DFT results

DFT (r2SCAN) gives In2GaS4 (Fd-3m) a formation energy per atom of -0.7 eV atom⁻¹.